Simulation summary

compound; symmetry; method; E_form [eV atom⁻¹]
Ni3Pt2 intermetallic; P4mm; DFT-r2SCAN; -0.07
Lu4Cu3Ag; Im-3m; DFT-r2SCAN; -0.27
Lu3Y4Pd4 intermetallic; I4/mmm; DFT-r2SCAN; -0.63
Y3NiPd intermetallic; C2/m; DFT-r2SCAN; -0.53